Calculated properties

OH adsorbed on Ir(211) already carrying 1.8 CH$_{2}$CHCH$_{2}$ adsorbates per square nanometre, 1.09 nm² of surface per periodic cell
functional: rev-vdW-DF2
shortest O–Ir bond length between adsorbate and surface: 2.13 angstrom
intra-adsorbate O–H bond length: 0.98 angstrom